Computed values

- MgIrGa (I2$_1$2$_1$2$_1$): r2SCAN energy above the hull (EAH) 30 meV/atom
- K$_2$Hg$_2$NiBr$_8$ (C2/m): r2SCAN+U+rVV10 energy above the hull (EAH) 41 meV/atom, theoretical density 5.09 g/cm³, formation energy E$_f$ calculated with spin–orbit coupling (SOC) -0.982 eV atom⁻¹
- Ba5Sn2Sb (I4/mcm): r2SCAN energy above the hull (EAH) 12 meV/atom, cohesive energy per atom 3.34 eV atom⁻¹, theoretical density 5.04 g/cm³, formation energy E$_f$ calculated with spin–orbit coupling (SOC) -0.937 eV atom⁻¹
- VCuZn$_3$ (C2/m): r2SCAN energy above the hull (EAH) 110 meV/atom